According to HSE06 hybrid DFT, V substituting for Nb in Nb2NiSi2 (Immm) (12.5% V) has a density of states within about 0.4 eV of the Fermi energy of 0.246 states/eV per atom.
At the DFT-LDA level, lead replacing titanium (PbTi) (site 3 of 3) in rhombohedral Zr2Ti5N7 (R-3m, No. 166) (dopant: Pb, 20%) shows a density of states within about 0.4 eV of the Fermi energy of 0.299 states/eV per atom.
At the HSE06 hybrid DFT level, tetragonal Au2AgAlTe4 (I-42m, No. 121) shows a density of states within about 0.4 eV of the Fermi energy of 0.485 states/eV per atom.
At the r2SCAN meta-GGA level, As substituting for Sn (site 1 of 3) in Ba2MgAg3Sn4 (C222) (1 in 12) shows a density of states within about 0.4 eV of the Fermi energy of 0.403 states/eV per atom.
According to DFT-LDA, trigonal Co7Pd2Ni5 (P3m1, No. 156) has a density of states within about 0.4 eV of the Fermi energy of 1.364 states/eV per atom, an electron spin polarization in an energy window around EF of -47.29 % and a maximum atom-resolved spin moment of 1.667 μ_B.
According to HLE17, a neutral hafnium vacancy (VHf) (11-fold site) in trigonal Hf6CuAs2 (P31m, No. 157) (simulation box of 27 atoms) has a density of states within about 0.4 eV of the Fermi energy of 0.904 states/eV per atom.
At the r2SCAN meta-GGA level, bismuth replacing scandium (BiSc) (15-fold site) in hexagonal Sc5Si3 (P63/mcm, No. 193) (1 of 20 replaced) shows a density of states within about 0.4 eV of the Fermi energy of 0.607 states/eV per atom.
According to DFT (PBEsol), tetragonal BaAg2Al2 (I4/mmm, No. 139) has a density of states within about 0.4 eV of the Fermi energy of 0.569 states/eV per atom.
At the HLE17 level, V3Mo3B4 (C2) shows a density of states within about 0.4 eV of the Fermi energy of 0.494 states/eV per atom.
At the r2SCAN meta-GGA level, Ti5Co3 (P4/mmm) shows a density of states within about 0.4 eV of the Fermi energy of 0.754 states/eV per atom, an electron spin polarization in an energy window around EF of 18.77 % and a maximum atom-resolved spin moment of 1.343 μ_B.
According to optB88-vdW, Ca substituting for Mg (site 1 of 4) in Mg9In2Al (P4/mmm) (1 in 36) has a density of states within about 0.4 eV of the Fermi energy of 0.413 states/eV per atom.
According to r2SCAN meta-GGA, a neutral La vacancy (next to 1 As, 2 S and 3 Te) in La8AsTe4S3 (R-3m) (32-atom cell) has a density of states within about 0.4 eV of the Fermi energy of 0.447 states/eV per atom.
At the vdW-DF2 level, tungsten replacing molybdenum (WMo) (next to 4 Mo, 1 Ta and 3 Ti) in orthorhombic Ti3TaMo8 (Immm, No. 71) (1 of 24 replaced) shows a density of states within about 0.4 eV of the Fermi energy of 0.883 states/eV per atom.
According to DFT (PBEsol), MgHf4N5 (I4/m) has a density of states within about 0.4 eV of the Fermi energy of 0.203 states/eV per atom.
At the HSE06 hybrid DFT level, copper replacing cobalt (CuCo) in hexagonal RbCoCl3 (P63/mmc, No. 194) (1 of 6 replaced) shows a density of states within about 0.4 eV of the Fermi energy of 0.000 states/eV per atom, a net spin magnetic moment per cell of 16 μ_B and a maximum atom-resolved spin moment of 2.676 μ_B.
According to BEEF-vdW, tantalum replacing copper (TaCu) in infinite-layer CaCuO2 (1 of 8 replaced) has a density of states within about 0.4 eV of the Fermi energy of 0.201 states/eV per atom.